Computed values

DFT-PBEsol run on Li2PdS2 [Immm] finished: ΔEf = -0.89 eV/atom
DFT-PBEsol run on CsCl-type lithium auride finished: average DOS within approximately ±0.2 eV of the Fermi level = 0.255 states/eV per atom, mean magnitude of the group velocity on the Fermi surface = 10.78 10⁵ m/s, elastic tensor component C11 = 63.13 GPa, elastic tensor component C12 = 73.21 GPa, elastic tensor component C44 = 48.02 GPa
DFT (r2SCAN) run on KCsHCl [P4mm], uniaxial [001] strain of +2.4% finished: electron effective mass = 0.95 m_e
DFT-PBEsol run on MnCoPt6 [P4/mmm], +4.5% shear strain between [001] and [100] finished: average DOS within approximately ±0.2 eV of the Fermi level = 1.189 states/eV per atom, DOS spin polarization near EF = -25.57 %, largest local magnetic moment (spin contribution) = 3.681 Bohr magnetons, strain energy = 11.37 meV/atom, shear stress τ = 5.713 GPa
DFT (r2SCAN) run on Cr3Ge [Pm-3m] finished: volume per atom = 12.0 Å^3/atom
PET-OMat-S (machine-learned potential) run on Al3PAs2 [P3m1], constrained to the Ga3PAs2 lattice finished: elastic tensor component C44 = 36.83 GPa, Poisson's ratio (Voigt–Reuss–Hill average) = 0.249, longitudinal wave speed cL in a polycrystal = 6.268 km s⁻¹, shear sound speed (polycrystalline) = 3.621 km s⁻¹, Debye temperature from elastic constants = 422.0 K
SevenNet-l3i5 (machine-learned potential) run on Pb2AlNbO6 [P4/mmm] finished: volume per atom = 12.7 Å^3/atom
PBE+SOC run on GaGe [I-4m2] finished: volume per atom = 19.2 Å^3/atom